Computed values

compound; space group; system; method; remark; result
Ba3Al2Sn2; -; film with its surfaces parallel to the (100) planes, ~11 Å thick, outermost Al replaced by In; HSE06; -; density of electronic states g(E) within roughly 0.2 eV on either side of the Fermi level 0.865 states/eV per atom
Sc2CoGa; Fm-3m; (110) surface, 6.8 Å film; PBEsol; not the ground state; "density of electronic states g(E) within roughly 0.2 eV on either side of the Fermi level 0.915 states/eV per atom; spin polarization near the Fermi level 10.00 %; largest single-site spin moment (m_max) 0.934 Bohr magnetons"
monoclinic Ti3Se4 (1 1 0) surface; #12; thickness t = 16.6 Å; HSE06; -; density of electronic states g(E) within roughly 0.2 eV on either side of the Fermi level 0.349 states/eV per atom
orthorhombic FePd5; #65; -; SOGGA; -; "density of electronic states g(E) within roughly 0.2 eV on either side of the Fermi level 0.939 states/eV per atom; spin polarization near the Fermi level -35.08 %; largest single-site spin moment (m_max) 3.290 Bohr magnetons"
cubic ScAgCuIn (1 1 0) surface; #216; thickness t = 11.5 Å; HSE06; -; density of electronic states g(E) within roughly 0.2 eV on either side of the Fermi level 0.381 states/eV per atom
trigonal NiAuIn2 (11-20) surface; #164; thickness t = 8.3 Å; MS0; -; density of electronic states g(E) within roughly 0.2 eV on either side of the Fermi level 0.422 states/eV per atom
Mo2Zn; -; (10-10) film, about 12 Å thick ({211} on the underlying cubic axes); LDA (VWN); -; density of electronic states g(E) within roughly 0.2 eV on either side of the Fermi level 0.750 states/eV per atom
TiPd7Cu4; P-3m1; (10-10) surface, 11.1 Å film; r2SCAN; doubtful: the cell's symmetry or starting geometry may have kept it from a lower structure; density of electronic states g(E) within roughly 0.2 eV on either side of the Fermi level 0.488 states/eV per atom